First-principles data

Calculations on Ca2SnO4 in Pbam (at 300 K) with r2SCAN meta-GGA yield a frequency below which heat is carried (50%) of 84 cm-1 and a frequency below which heat is carried (90%) of 245 cm-1.

Calculations on Co1 O13 Te6 in P-1, #2 (T = 300 K) with r2SCAN+U yield a frequency below which heat is carried (50%) of 35 cm-1 and a frequency below which heat is carried (90%) of 145 cm-1.

With r2SCAN meta-GGA, we obtain for BaPr2CoS5 in I4/mcm (at 300 K) a frequency below which heat is carried (50%) of 41 cm-1 and a frequency below which heat is carried (90%) of 135 cm-1.

Calculations on Fe2 Mg1 O6 Sn1 in R3, #146 (T = 300 K) with r2SCAN+U yield a frequency below which heat is carried (50%) of 74 cm-1 and a frequency below which heat is carried (90%) of 170 cm-1.

Calculations on Th2PON in P3m1 (at 300 K) with r2SCAN meta-GGA yield a frequency below which heat is carried (50%) of 60 cm-1 and a frequency below which heat is carried (90%) of 116 cm-1.

With r2SCAN meta-GGA, we obtain for Al1 La3 Mn1 S7 in P63, #173 (T = 300 K) a frequency below which heat is carried (50%) of 37 cm-1 and a frequency below which heat is carried (90%) of 90 cm-1.

With r2SCAN meta-GGA, we obtain for Bi2 Mg4 O9 in P-3c1, #165 (T = 300 K) a frequency below which heat is carried (50%) of 61 cm-1 and a frequency below which heat is carried (90%) of 103 cm-1.

Calculations on Cd2 Hg1 Se3 in Cc, #9 (T = 300 K) with r2SCAN+rVV10 yield a frequency below which heat is carried (50%) of 26 cm-1 and a frequency below which heat is carried (90%) of 91 cm-1.

With r2SCAN+U, we obtain for Ca2 Cr3 O8 in P-1, #2 (T = 300 K) a frequency below which heat is carried (50%) of 78 cm-1 and a frequency below which heat is carried (90%) of 202 cm-1.

Calculations on Rb2TeSe4 in C2/m (at 300 K) with r2SCAN+rVV10 yield a frequency below which heat is carried (50%) of 34 cm-1 and a frequency below which heat is carried (90%) of 96 cm-1.

Calculations on BiSbTe in Pnma (at 600 K) with r2SCAN+rVV10 yield a frequency below which heat is carried (50%) of 30 cm-1 and a frequency below which heat is carried (90%) of 109 cm-1.

With r2SCAN+rVV10, we obtain for I1 Pa1 S2 in Pmmn, #59 (T = 600 K) a frequency below which heat is carried (50%) of 43 cm-1 and a frequency below which heat is carried (90%) of 197 cm-1.

Calculations on Au1 Ga1 Se2 in P42/m, #84 (T = 300 K) with r2SCAN+rVV10 yield a frequency below which heat is carried (50%) of 30 cm-1 and a frequency below which heat is carried (90%) of 115 cm-1.

Calculations on NaTl2CrF6 in Fm-3m (at 300 K) with r2SCAN+U yield a frequency below which heat is carried (50%) of 30 cm-1 and a frequency below which heat is carried (90%) of 250 cm-1.

With r2SCAN meta-GGA, we obtain for O6 Pd2 Pt1 Zn1 in Cmmm, #65 (T = 600 K) a frequency below which heat is carried (50%) of 68 cm-1 and a frequency below which heat is carried (90%) of 329 cm-1.

With r2SCAN+rVV10, we obtain for vacancy-ordered double perovskite cesium hexachloroplatinate (T = 300 K) a frequency below which heat is carried (50%) of 32 cm-1 and a frequency below which heat is carried (90%) of 54 cm-1.

With r2SCAN+U, we obtain for Ni1 O24 P6 Ti3 V2 in R3, #146 (T = 300 K) a frequency below which heat is carried (50%) of 60 cm-1 and a frequency below which heat is carried (90%) of 166 cm-1.

Calculations on Zr2Ni2AlBi in I-42d (at 300 K) with r2SCAN meta-GGA yield a frequency below which heat is carried (50%) of 59 cm-1 and a frequency below which heat is carried (90%) of 121 cm-1.

Calculations on AgBO2 in I-42d (at 300 K) with r2SCAN meta-GGA yield a frequency below which heat is carried (50%) of 75 cm-1 and a frequency below which heat is carried (90%) of 394 cm-1.

Calculations on MnGa2S4 in P-42m (at 600 K) with r2SCAN meta-GGA yield a frequency below which heat is carried (50%) of 52 cm-1 and a frequency below which heat is carried (90%) of 104 cm-1.

Calculations on Bi2 O7 Sr2 in Imma, #74 (T = 300 K) with r2SCAN meta-GGA yield a frequency below which heat is carried (50%) of 42 cm-1 and a frequency below which heat is carried (90%) of 227 cm-1.

Calculations on SnGeSe4 in P-42c (at 300 K) with r2SCAN+rVV10 yield a frequency below which heat is carried (50%) of 30 cm-1 and a frequency below which heat is carried (90%) of 81 cm-1.

Calculations on aluminum selenite in P63/m, #176 (T = 600 K) with r2SCAN meta-GGA yield a frequency below which heat is carried (50%) of 56 cm-1 and a frequency below which heat is carried (90%) of 132 cm-1.

With r2SCAN+U, we obtain for Cr1 O3 V1 in R-3, #148 (T = 300 K) a frequency below which heat is carried (50%) of 116 cm-1 and a frequency below which heat is carried (90%) of 270 cm-1.

Calculations on Cu1 In2 Mn1 Te4 in I-42m, #121 (T = 300 K) with r2SCAN+rVV10 yield a frequency below which heat is carried (50%) of 27 cm-1 and a frequency below which heat is carried (90%) of 72 cm-1.

With r2SCAN+rVV10, we obtain for samarium(III) bromide in Cmcm, #63 (T = 600 K) a frequency below which heat is carried (50%) of 40 cm-1 and a frequency below which heat is carried (90%) of 111 cm-1.

With r2SCAN meta-GGA, we obtain for Cu2 Se3 Si1 Te1 Zn1 in Cm, #8 (T = 600 K) a frequency below which heat is carried (50%) of 32 cm-1 and a frequency below which heat is carried (90%) of 71 cm-1.

Calculations on FeSbO2F2 in C2/c (at 300 K) with r2SCAN+U yield a frequency below which heat is carried (50%) of 61 cm-1 and a frequency below which heat is carried (90%) of 235 cm-1.

With r2SCAN+U, we obtain for Co1 O6 Si2 Zn1 in C2/c, #15 (T = 600 K) a frequency below which heat is carried (50%) of 74 cm-1 and a frequency below which heat is carried (90%) of 494 cm-1.

With r2SCAN meta-GGA, we obtain for monoclinic neodymium phosphate (T = 300 K) a frequency below which heat is carried (50%) of 63 cm-1 and a frequency below which heat is carried (90%) of 193 cm-1.

Calculations on α-cadmium diphosphide (T = 300 K) with r2SCAN meta-GGA yield a frequency below which heat is carried (50%) of 31 cm-1 and a frequency below which heat is carried (90%) of 62 cm-1.

Calculations on NdP5 in P21/m (at 300 K) with r2SCAN meta-GGA yield a frequency below which heat is carried (50%) of 53 cm-1 and a frequency below which heat is carried (90%) of 133 cm-1.